Simulation summary

formula & space group & theory & net moment [μB/atom] \\
\hline
scandium manganese copper germanide Sc$_2$MnCuGe$_4$ & Amm2 & PBEsol+SOC & 0.1 \\